amorphous InGaZnO4 of low density (5.53 g/cm³), In atom (with a share of the trapped electrons; neighbours O at 2.21, 2.25, 2.30, 2.39 and 2.42 Å; nearest metal In at 2.87 Å; 2.76 Å from the defect) at interstitial H (charge -1; as a hydroxyl; nearest metals Ga at 2.3 Å, Zn at 2.6 Å, In at 2.8 Å, In at 2.8 Å and Zn at 2.9 Å)
functional: DFT (r2SCAN)
remark: such values missed their lab check, which had only other elements; a learned potential made the glass; it may ionize in a larger cell; metals trap two of the electrons, and in HSE06 such forms are almost never as stable as charge +1; includes a lasting rearrangement of the glass
¹¹⁵In NQCC (C_Q): -203 MHz
EFG tensor asymmetry: 0.41